DFT results

monoclinic Na$_{2}$Ag$_{2}$ThS$_{4}$ (C2/m, #12) / PET-OMat-S (machine-learned potential) / volume per atom 23.6 Å^3/atom